Computed values

Formula  Symmetry  System  Method  Remark  Result
bare TiN(100)  -  C atom (bonded to H, 2 C and Ru; one of 5 alike) of intact adsorbed (benzene)(1,3-cyclohexadiene)ruthenium, coverage 0.86 per nm²  r2SCAN ΔSCF on r2SCAN+rVV10 geometries  not checked against measurements; partly dissociated, with a bond stretched by over 18%  core-level C 1s binding-energy shift (relative to C bonded to H, 2 C and Ru in gaseous Ru(C6H6)(chd), a weighted mean over 9 such atoms, after adding the adsorbate-free surface's work function) -2.53 eV; initial-state part of the C 1s shift (relative to C bonded to H, 2 C and Ru in gaseous Ru(C6H6)(chd), a weighted mean over 9 such atoms, after adding the adsorbate-free surface's work function) -0.34 eV; final-state (screening) part of the C 1s shift (relative to C bonded to H, 2 C and Ru in gaseous Ru(C6H6)(chd), a weighted mean over 9 such atoms, after adding the adsorbate-free surface's work function) -2.19 eV
the reaction HCOOH* → COOH* + H* on Ru(0001) precovered with 1.9 (MeCp) per nm²  -  1.59 nm² cell  harmonic transition-state theory on r2SCAN+rVV10//rev-vdW-DF2  the same calculation in rev-vdW-DF2 missed its lab check on clean surfaces' barriers; any barrier to entering the layer is left out  log10 of the unblocked reaction probability per gas-surface encounter at 300 °C (no blocking by the layer) 0.0
trigonal V₂N  P-31m  Pd_N defect, energetically preferred site among the inequivalent ones  PBEsol on r2SCAN geometries  not checked against measurements  E_sol(Pd) vs. bulk Pd and N₂ 7.20 eV
amorphous Ga-Zn-O with Ga:Zn = 1:2  -  Zn atom (bonded to 3 O; to 4 O without the defect; 2.36 Å from the defect) at an O vacancy holding two H (charge +2; as one H on metal and a hydroxyl; the missing O was bonded to 4 Zn; nearest metals Zn at 1.8 Å, Zn at 1.9 Å, Zn at 2.1 Å, Zn at 2.4 Å and Zn at 3.4 Å)  LAK on r2SCAN geometries  such values missed their lab check; a learned potential made the glass  ⁶⁷Zn NQCC (C_Q) 47.0 MHz
glassy InGaZnO₄  -  In atom (neighbours O at 2.13, 2.14 and 2.32 Å; nearest metal Zn at 2.88 Å; 2.36 Å from the defect) with the most spin in its sphere at an O vacancy holding one H (charge 0; as H on metal; the missing O was bonded to 3 In and 1 Zn; nearest metals Zn at 1.8 Å, In at 2.2 Å, In at 2.4 Å, In at 2.4 Å and Ga at 3.7 Å)  r2SCAN  a learned potential made the glass; it may ionize in a larger cell; this form is never the stable one in HSE06  s-channel spin population in the atom's projector augmented-wave sphere 0.192 electrons; l = 1 projected spin population in the atom's PAW augmentation sphere 0.055 electrons; spin-up minus spin-down d occupation in the atom's PAW sphere -0.002 electrons
a single Si adatom on Re(0001)  -  -  RPBE  not checked against measurements  Eb of the adatom relative to the free atom (negative = bound) -4.788 eV
4H-SiC  -  Ge_Si-Va_Si, hh configuration (hexagonal Si site + hexagonal Si site), total magnetic moment 2 μB for q = 0 and 3 μB for q = -1, metastable configuration for q = 0  DD-r2SCAN  the same atoms are lower as another defect; may be a broken-symmetry spin state; the pair isn't bound at some charges; such values missed their lab check  free-to-bound emission linewidth at 0 K (electron capture in charge state 0) 0.32 eV; full width at half maximum of the emission band at 0 K for hole capture at charge -1 0.32 eV
cubic MgZn₃Se₄  P-43m  As_Se defect, ordered alloy, chemical potentials referenced to the elemental phases  rev-vdW-DF2 with HSE06 band edges  not checked against measurements  formation energy for EF in the middle of the band gap 1.93 eV; most stable charge state with the Fermi level at midgap -1 e